With r2SCAN, we obtain for Ti2PdPtZn4 (P-4m2) a calculated band gap with spin-orbit coupling of 0.00 eV.

With r2SCAN+U, we obtain for NiSeO4 (nickel selenate) (C2/c) a bulk modulus of 25 GPa.

With r2SCAN with spin–orbit coupling, we obtain for KLi2PSe4 (I-42m) a valence split off energy of 0.21 eV, a valence spin splitting of 10 meV, a valence spin splitting coefficient α of 0.23 eV Å and a conduction spin splitting of 0.00 meV.

With r2SCAN+rVV10 shifted to the HSE06 gap, we obtain for NaAcPo2 (R-3m) a refractive index at 589 nm (across c) of 3.30 and a refractive index at 589 nm (along c) of 3.11.

Calculations on MnFe2Ge3 (Cmmm) with r2SCAN yield a volume of 14.7 Å³ per atom.

Calculations on Na2Hg(CO3)2 (R-3) with r2SCAN yield a mean Bader basin volume (Na) of 8.2 Å³, a mean Bader basin volume (Hg) of 18.5 Å³, a mean Bader basin volume (C) of 3.2 Å³ and a mean Bader basin volume (O) of 14.8 Å³.

Calculations on orthorhombic BaNi2P4 with r2SCAN yield an interband ε2 (0.5 eV) of 36, an interband ε2 (0.75 eV) of 19, an interband ε2 (1 eV) of 11, an interband ε2 (1.25 eV) of 12, an interband ε2 (1.5 eV) of 14 and an interband ε2 (2 eV) of 12.

Calculations on KTaMoO6 (P3) with r2SCAN yield an energy of formation of -2.51 eV per atom.

Calculations on La8Ga2Sn (C2/m) with r2SCAN yield an electrons per atom (filled shells, La 5d) of 2.3, a band centre from the Fermi level (filled shells, La 5d) of -1.23 eV, an electrons per atom (filled shells, La 4f) of 0.1, a band centre from the Fermi level (filled shells, La 4f) of -0.83 eV, an electrons per atom (filled shells, Ga 4s) of 1.2 and a band centre from the Fermi level (filled shells, Ga 4s) of -5.86 eV.

Calculations on CaAg4In4 (I4/m) with r2SCAN yield a nearest neighbours (Ag–In) of 2.83 Å and a nearest neighbours (Ca–Ag) of 3.18 Å.

With r2SCAN, we obtain for Sr2Pt4ZnGa3 (P-4m2) a field gradient Vzz (Sr) of -1.25 ×10²¹ V/m², a field gradient's asymmetry (Sr) of 0.83, a quadrupole coupling size (Sr) of 9.19 MHz, a highest NQR line (Sr) of 1.44 MHz, a field gradient Vzz (Zn) of 2.65 ×10²¹ V/m² and a field gradient's asymmetry (Zn) of 0.00.

With r2SCAN+rVV10, we obtain for Cs2KCuCl6 (Fm-3m) a nearest neighbours (Cu–Cl) of 2.34 Å, a nearest neighbours (K–Cl) of 2.93 Å and a nearest neighbours (Cs–Cl) of 3.74 Å.